formula	system	theory	remark	result
amorphous SiO₂ surface carrying 4.1 × 10¹⁴ OH/cm²	band of the Si-O stretch of O bonded to Hf and Si (mixed with the C-C stretch of CH3 bonded to C; the higher in wavenumber of 2 such; 2 modes per cell) at the reacting site after the step O-H* + (O)2Hf(NEtMe)2* → (O)3Hf(NEtMe)* + HNEtMe (earlier: Hf(NEtMe)4 binds at O-H and loses NEtMe as HNEtMe, then the grafted group loses NEtMe as HNEtMe to another O-H), cell area 1.5 nm²	rev-vdW-DF2	one small patch, and a learned potential made the glass; the product may have lower forms	mean length of the stretching bonds 1.610 Å
clean GaAs(110) slab	band of the Ga-O stretch of O bonded to Ga and Mo (mixed with the skeletal bend at Mo bonded to As, Cl and two O; skeletal bend at Ga bonded to three As and O; one mode per cell) at the reacting site after the step MoO2Cl2 → MoO2Cl* + Cl*, cell area 1.4 nm²	rev-vdW-DF2	the product may have lower forms	mean length of the stretching bonds 2.189 Å
amorphous InGaZnO4 with 6.9 OH per nm²	band of the O-H stretch of hydrogen-bonded OH bonded to two Zn (one mode per cell) at the reacting site before the step O-SiH2(NEt2)* + H2O → O-SiH2(OH)* + HNEt2 (earlier: SiH2(NEt2)2 binds at O-H and loses NEt2 as HNEt2), 1.2 nm² cell	r2SCAN+rVV10	one small patch, and a learned potential made the glass	mean length of the stretching bonds 0.971 Å; Cartesian force constant between the bond's two atoms (along the bond) 45.8 eV/Å²; hydrogen-bond length from H to O 2.19 Å
β-Si₃N₄(0001) with 6.0 NH₂/nm² and 6.0 NH/nm²	band of the antisymmetric N-H stretch of weakly hydrogen-bonded NH2 bonded to Hf and Si (one mode per cell) at the reacting site after the step N-H* + HfCl4 → N-HfCl3* + HCl, cell area 1.5 nm²	r2SCAN+rVV10	the product may have lower forms	mean length of the stretching bonds 1.013 Å; Cartesian force constant between the bond's two atoms (along the bond) 41.1 eV/Å²; hydrogen-bond length from H to Cl or N 2.49 Å
hydroxylated hexagonal La₂O₃(0001) surface with 10.0 OH/nm²	band of the Mo-O stretch of O bonded to La and Mo (one mode per cell) at the reacting site after the step O-H* + MoO2Cl2 → O-MoO2Cl* + HCl, cell area 1.2 nm²	r2SCAN+rVV10	one of several forms of this termination; the product may have lower forms	mean length of the stretching bonds 1.749 Å; Cartesian force constant between the bond's two atoms (along the bond) 35.6 eV/Å²; share of the named motion in the band 64 %
(10-10) face of AlN whose topmost Al atoms each carry one NH₂ and whose topmost N atoms each carry one H	band of the symmetric N-H stretch of hydrogen-bonded NH2 bonded to Al (2 modes per cell) at the reacting site after the step N-H* + N-Hf(NH2)3* → (N)2Hf(NH2)2* + NH3 (earlier: HfCl4 binds at N-H and loses Cl as HCl, then NH3 replaces the grafted group's Cl with NH2, releasing HCl (three times)), cell area 0.9 nm²	rev-vdW-DF2	the product may have lower forms	mean length of the stretching bonds 1.023 Å
otherwise H-passivated (111) surface of Si	band of the Si-Si stretch of SiH bonded to two Cl and Si (mixed with the symmetric Si-Cl stretch of Cl bonded to Si; motion of the slab's own bonds; one mode per cell) at the reacting site after the step SiH2Cl2(g) → SiHCl2* + H* (at two neighbouring top atoms (bare Si and bare Si)), cell area 1.2 nm²	GGA-PBEsol	the product may have lower forms	mean length of the stretching bonds 2.343 Å
α-Al₂O₃(0001) (hydroxylated, bridging OH: 15.3 nm⁻²)	band of the antisymmetric Al-O stretch of OH bonded to two Al (one mode per cell) at the reacting site after the step Ru(chd)(CO)3 → Ru(chd)(CO)2* + CO (chd = 1,3-cyclohexadiene), cell area 1.4 nm²	r2SCAN+rVV10	the product may have lower forms	mean length of the stretching bonds 1.880 Å; Cartesian force constant between the bond's two atoms (along the bond) 6.8 eV/Å²